| compound | system | method | remark | result |
|---|---|---|---|---|
| a free-standing (101) film of 5 cation layers cut from tetragonal (P42/nmc) HfO2 | indexed on a 3.6 × 3.6 × 5.2 Å cell, with 4 HF taken up on each face per 45 Å² cell | PBEsol on r²SCAN+rVV10 geometries | not checked against measurements; it may have no barrier to the lower form; sensitive to the arrangement of H; only metastable | magnitude of the difference between its faces' vacuum levels 0.05 eV |
| free-standing ZrO₂ slab (parent phase: monoclinic P21/c, orientation: (001), cation layers: 4) | adsorbate density 2 H₂O/27 Å² on each face | LDA on r²SCAN+rVV10 geometries | not checked against measurements; sensitive to the arrangement of H | magnitude of the difference between its faces' vacuum levels 0.00 eV |
| a free-standing (100) film of 8 cation layers cut from rock salt (Fm-3m) MgO | 2×2 cell, with 1 H2O taken up on each face per 35 Å² cell | LDA on r²SCAN+rVV10 geometries | not checked against measurements; sensitive to the arrangement of H | magnitude of the difference between its faces' vacuum levels 0.00 eV |
| a free-standing (10-10) film of 6 cation layers cut from wurtzite (P63mc) GaN | 2×1 cell, with 2 HF taken up on each face per 33 Å² cell | LDA on r²SCAN+rVV10 geometries | not checked against measurements; sensitive to the arrangement of H | magnitude of the difference between its faces' vacuum levels 0.00 eV |
| a free-standing (110) film of 8 cation layers cut from polar orthorhombic (Pca21) Hf0.5Zr0.5O2 | polar axis c, Hf and Zr in alternate planes, with 1 × (O replaced by NH) on each face per 37 Å² cell | r²SCAN on r²SCAN+rVV10 geometries | not checked against measurements; sensitive to the arrangement of H | magnitude of the difference between its faces' vacuum levels 0.01 eV |
| free-standing (112̄0)-cut membrane of corundum-structured Ga₂O₃ (R3̄c) comprising 6 cationic layers | indexed in a 5.0 × 5.0 × 13.4 Å basis, double-sided H₂O adsorption, 4 per side per 39 Å² cell | LDA on r²SCAN+rVV10 geometries | not checked against measurements; some molecules are loosely bound and turn easily; sensitive to the arrangement of H | magnitude of the difference between its faces' vacuum levels 0.03 eV |
| free-standing (0001)-cut membrane of corundum-structured Al₂O₃ (R3̄c) comprising 8 cationic layers | indexed in a 4.8 × 4.8 × 13.0 Å basis, double-sided HF adsorption, 1 per side per 20 Å² cell | LDA on r²SCAN+rVV10 geometries | not checked against measurements; sensitive to the arrangement of H | magnitude of the difference between its faces' vacuum levels 0.00 eV |
| free-standing (001)-oriented anatase TiO₂ film (I41/amd, 6 cation layers thick) | 2×2 slab, 3 NH replacing as many O per surface per 57 Å² cell | r²SCAN+rVV10 | not checked against measurements; sensitive to the arrangement of H | magnitude of the difference between its faces' vacuum levels 0.00 eV; change in ionisation energy from the bare film (from the bulk band edge, mean of both faces) -0.42 eV |